DFT results

Q: What does DFT-r2SCAN give for LaAuAl5 in P4/mmm?
A: The La 5d PDOS per atom integrated over occupied states is 2.9, the band center ε_5d − E_F of occupied La states is -2.85 eV, the La 4f PDOS per atom integrated over occupied states is 0.2, the band center ε_4f − E_F of occupied La states is -1.28 eV, the Au 5d PDOS per atom integrated over occupied states is 9.5 and the band center ε_5d − E_F of occupied Au states is -6.72 eV.

Q: What does r2SCAN+rVV10 give for Ba6As3N in R-3?
A: The Ba 5p PDOS per atom integrated over occupied states is 6.0, the band center ε_5p − E_VBM of occupied Ba states is -13.00 eV, the As 4s PDOS per atom integrated over occupied states is 1.8, the band center ε_4s − E_VBM of occupied As states is -8.72 eV, the As 4p PDOS per atom integrated over occupied states is 4.8 and the band center ε_4p − E_VBM of occupied As states is -0.79 eV.

Q: What does DFT-r2SCAN give for Ni2Cu3 in R-3m?
A: The Ni 3d PDOS per atom integrated over occupied states is 8.8, the band center ε_3d − E_F of occupied Ni states is -2.15 eV, the Cu 3d PDOS per atom integrated over occupied states is 9.8 and the band center ε_3d − E_F of occupied Cu states is -3.07 eV.

Q: What does r2SCAN+rVV10 give for CsKPtP2 in Cmcm?
A: The Cs 5p PDOS per atom integrated over occupied states is 6.0, the band center ε_5p − E_VBM of occupied Cs states is -9.87 eV, the K 3p PDOS per atom integrated over occupied states is 6.0, the band center ε_3p − E_VBM of occupied K states is -15.03 eV, the Pt 5d PDOS per atom integrated over occupied states is 9.0 and the band center ε_5d − E_VBM of occupied Pt states is -3.00 eV.